- Zn3BeO4 [I-42m], at 300 K: DFT (r2SCAN) median mean free path of heat-carrying phonons 120 nm, median speed of heat-carrying phonons 3.5 km/s, median phonon scattering time for heat-carrying modes 25 ps
- Cd3ZnO4 (cadmium zinc oxide) [P-43m], at 300 K: DFT (r2SCAN) median mean free path of heat-carrying phonons 43 nm, median speed of heat-carrying phonons 2.1 km/s, median phonon scattering time for heat-carrying modes 20 ps